formula, symmetry, method, mean separation ⟨d⟩ between aluminum and its 15 closest neighbors [Å]
SnAl3WTi, "Fdd2, No. 43", PBEsol, 3.259